First-principles data

When Mg2SnPbS2Se2 (Cm, #8) is calculated with DFT-PBEsol, the average volume per atom is 22.5 Å³ per atom. When ZrHfN2 (P-6m2, #187) is calculated with DFT (LDA) (remark: doubtful), the avg. Fermi velocity v_F is 4.892 10⁵ m/s. We ran r2SCAN+SOC on BaNiSnGe2 (I4mm, #107) and found that its near-Fermi-level density of states (DOS, window half-width ≈ 0.2 eV) is 0.392 states/eV per atom. When LiPdAu6 (I4/mmm) is calculated with PET-OMat-S (machine-learned potential), the elastic tensor component C44 is 28.42 GPa, the ν (Hill average) is 0.420, the polycrystalline longitudinal elastic wave velocity v_l is 3.023 km/s, the transverse acoustic velocity v_T in polycrystalline form is 1.124 km/s and the Debye temperature Θ_D from the average sound velocity is 147.6 K. When BaZn3Si (R3m, #160) (on the lattice of BaAu3Si) is calculated with DFT (LDA) (remark: doubtful), the near-Fermi-level density of states (DOS, window half-width ≈ 0.2 eV) is 0.568 states/eV per atom. We ran DFT (r2SCAN) on TaNb4 (I4/mmm) (on the lattice of TaMo4) and found that its mean nearest-neighbour distance is 2.747 angstrom and its first-shell ⟨d⟩ at the Nb site is 2.868 angstrom. When Ti2AlAg (P4/mmm) is calculated with DFT (LDA), the enthalpy of formation is -0.23 eV atom⁻¹. We ran hybrid DFT (HSE06) on Hf2MoCu (Fm-3m, #225) and found that its theoretical energy gap is 0.00 eV. We ran optB88-vdW+SOC on MoV (Pm-3m, #221) and found that its theoretical energy gap is 0.00 eV. When tin sesquiselenide (P-3m1, #164) is calculated with rVV10, the bulk modulus K is 40 GPa. When beta-gallium oxide (-4.5% biaxial strain in the (001) plane) is calculated with DFT (r2SCAN), the mean phonon thermal conductivity κ_ph at a temperature of 300 K is 20.47 W/m·K and the mean κ_lat of the monoisotopic crystal at T = 300 K is 20.74 W/m·K. Experimentally, unstrained Ga2O3 (β, C2/m) has a thermal conductivity of 21 W/(m K). When SrNb2O6 (C2/m) is calculated with SevenNet-0 (machine-learned potential), the enthalpy of formation is -2.80 eV atom⁻¹.